Task: estimate the HSE06 result for a Hf atom occupying an Al lattice site complexed with a Hf atom occupying an Al lattice site (Hf_Al–Hf_Al) in alpha-Al2O3 in R-3c (charge +1, spin 1/2, about D3 symmetry).
Answer: summed spin population Σρ(Al) 0.02 electrons, summed spin population Σρ(Hf) 0.67 electrons and summed spin population Σρ(O) 0.31 electrons

Task: estimate the DD-PBE0 on HSE06 geometries result for an O atom occupying a N lattice site complexed with a Ge atom occupying an Al lattice site (O_N–Ge_Al) in AlN (defect charge -1, electron spin 1/2, point symmetry ~C1) (remark: this charge is never the stable one).
Answer: summed spin population Σρ(Al) 0.30 electrons, summed spin population Σρ(Ge) 0.34 electrons, summed spin population Σρ(N) 0.33 electrons and summed spin population Σρ(O) 0.02 electrons